Calculations on Zr at the Nb position in A15 Nb3Ir (substitution level 1/24) with DFT-PBEsol yield an energy of substitution of -0.03 eV.
Calculations on the (0 0 1) surface of rock-salt TaC (Fm-3m, cubic) (4.5-Å-thick slab) with WC yield a theoretical Eg of 0.00 eV.
With hybrid DFT (HSE06), we obtain for the (11-20) surface of NaLuS2 (R-3m) (3.8 Å film) a theoretical lowest direct bandgap of 4.144 eV.
Calculations on As at the Te position (site 2 of 2) in trigonal ordered MoS0.5SeTe0.5 (P3m1, trigonal) (substitution level 1/6) with r2SCAN+D3(BJ) yield a unit cell dimension a of 3.321 Å, a cell length c of 25.97 Å, an average bond length at the dopant site (3 nearest neighbors) of 2.560 Å and a per-atom volume change ΔV/V0 of -1.104 %.
With DFT-PBEsol, we obtain for orthorhombic ordered NaAl0.5Ga0.5F4 (Amm2, orthorhombic) a cell volume per atom of 12.6 Å³/atom.
Calculations on the (1 1 0) surface of orthorhombic CoPd (Pmmm, orthorhombic) (4.2-Å-thick slab) with optB88-vdW yield an E_vac − EF of 5.18 eV.
Calculations on monoclinic ordered InTe0.25Se0.25S0.5 (Cm, monoclinic) with PET-OMAD-S+D3(BJ) (machine-learned potential) yield a lowest Γ-point phonon frequency excluding acoustic modes (imaginary reported as negative) of 31.22 cm-1.
Calculations on a neutral vacant Si site (next to 6 Ni and 3 Pd) in trigonal PdNiSi (P31m, trigonal) (vs. pure elements, 27 atoms/cell) with DFT-PBE yield an energy of formation of 3.32 eV.
Calculations on the (110) surface of MnNi2 (I4/mmm) (9.3 Å film) with MEAM (force field) yield a surface energy of 1.82 J m-2.
Calculations on Ga at the Al position (site 1 of 2) in tetragonal TiNbRu4Al2 (P4/mmm, tetragonal) (substitution level 1/8) with r2SCAN+rVV10 yield an electronic DOS in a window of about ±0.4 eV centered on the Fermi energy of 0.610 states/eV per atom.
With DFT (r2SCAN), we obtain for a 2D sheet of tetragonal FeSe (P4/nmm, tetragonal) (1-layer) (remark: doubtful) a theoretical Eg of 0.00 eV.
Calculations on a neutral W-on-Ge antisite in W5Ge3 (P63/mcm) (32-atom cell) with DFT-PBEsol yield a mean outward displacement of first-shell atoms from the defect site of -0.013 Å and a maximum host-atom displacement Δr_max of 0.177 Å.
Calculations on L12 Pd3Fe (Pm-3m, cubic) with DFT-PBEsol (remark: doubtful) yield an electronic DOS in a window of about ±0.2 eV centered on the Fermi energy of 0.945 states/eV per atom.
Calculations on a 2D sheet of monoclinic WSeS (C2/m, monoclinic) (1-layer) with r2SCAN+D3(BJ) yield an avg. NN distance rNN of 2.443 Å, a vertical height h between the lowest and highest atoms of 3.430 Å, a unit cell dimension a of 3.234 Å and a unit-cell parameter b of 5.590 Å.
With DFT (r2SCAN), we obtain for monoclinic W2HfSnS8 (C2/m, monoclinic) an electronic DOS in a window of about ±0.4 eV centered on the Fermi energy of 0.390 states/eV per atom.
Calculations on the (10-11) surface of rhombohedral AuCu4 (R-3m, rhombohedral) (9.2-Å-thick slab) with r2SCAN+rVV10 yield an E_vac − EF of 4.81 eV.